DFT results

cadmium(II) iodide (CdI2), two-dimensional (2D) nanosheet, +4% in-plane biaxial strain; PBE; electron affinity 4.1 eV
boron nitride (BN), two-dimensional (2D) nanosheet; PBEsol; electron affinity 1.3 eV
gallium(II) selenide (GaSe), two-dimensional (2D) nanosheet; PBEsol+D3; electron affinity 3.5 eV
TiSn2S6, two-dimensional (2D) nanosheet, +0.75% in-plane biaxial strain; TPSS; electron affinity 5.9 eV
Cd3Pb2SiCl18, sheet; HSE06@PBE; electron affinity 6.0 eV
Bi4Sb2Te9, two-dimensional (2D) nanosheet; PBEsol; electron affinity 4.4 eV
ScSbSeTe2, two-dimensional (2D) nanosheet; LDA (remark: doubtful); electron affinity 4.8 eV
CdSnBr6, sheet, on the lattice of ZnSnBr6; PBE; electron affinity 5.1 eV
WMoS4, two-dimensional (2D) nanosheet, +2% in-plane biaxial strain; HSE06@PBE; electron affinity 4.1 eV
MoSSe, two-dimensional (2D) nanosheet; r2SCAN+rVV10 (remark: doubtful); electron affinity 4.4 eV
InGaSe2, two-dimensional (2D) nanosheet; LAK (remark: doubtful); electron affinity 4.4 eV
cadmium(II) chloride (CdCl2), two-dimensional (2D) nanosheet; PBE0@PBE; electron affinity 3.1 eV
tungsten(IV) selenide (WSe2), two-dimensional (2D) nanosheet, +4% in-plane biaxial strain; rSCAN; electron affinity 4.4 eV
Al4TeSe2S, two-dimensional (2D) nanosheet, +6% in-plane biaxial strain; HSE06@PBE (remark: doubtful); electron affinity 3.9 eV
Pt4Se3S3Te2, two-dimensional (2D) nanosheet; PBE+D3(BJ) (remark: doubtful); electron affinity 4.7 eV
Sn2NBr, two-dimensional (2D) nanosheet, uniaxial strain of +0.8% in the sheet plane, transverse to the shortest primitive vector; HSE06@PBE; electron affinity 4.6 eV
Pb2SSe, two-dimensional (2D) nanosheet, -0.75% in-plane biaxial strain; PBE0@PBE (remark: doubtful); electron affinity 2.5 eV
Pt3GeSe4, two-dimensional (2D) nanosheet; HSEsol (remark: doubtful); electron affinity 5.3 eV
lead dibromide (PbBr2), two-dimensional (2D) nanosheet; PBE0@PBE; electron affinity 3.6 eV
SnSe2, sheet; r2SCAN; electron affinity 5.2 eV
GeBrI, sheet; HSE06@PBE (remark: doubtful); electron affinity 3.7 eV
BO2N, two-dimensional (2D) nanosheet, uniaxial strain of -1% in the sheet plane, transverse to the shortest primitive vector; PBEsol (remark: doubtful); electron affinity 7.3 eV
Hf2Pt2Se3S5, two-dimensional (2D) nanosheet; r2SCAN+rVV10; electron affinity 4.8 eV
ZrPI, two-dimensional (2D) nanosheet, +3% in-plane biaxial strain; r2SCAN (remark: doubtful); electron affinity 4.8 eV
gallium(II) telluride (GaTe), two-dimensional (2D) nanosheet; rSCAN; electron affinity 3.8 eV
Bi4Se3S3, two-dimensional (2D) nanosheet; PBEsol; electron affinity 3.8 eV
W3Se5S, two-dimensional (2D) nanosheet; PBEsol (remark: doubtful); electron affinity 3.5 eV
lead dichloride (PbCl2), two-dimensional (2D) nanosheet, lattice fixed to that of PbBr2; HSE06@PBE; electron affinity 4.0 eV
Cd2SSe, two-dimensional (2D) nanosheet; revTPSS (remark: doubtful); electron affinity 4.6 eV
germanium monoselenide (GeSe), two-dimensional (2D) nanosheet; r2SCAN; electron affinity 3.3 eV
zirconium(IV) sulfide (ZrS2), two-dimensional (2D) nanosheet; MS2; electron affinity 5.2 eV
SnPtS2Se2, two-dimensional (2D) nanosheet, +2.4% in-plane biaxial strain; PW91; electron affinity 4.7 eV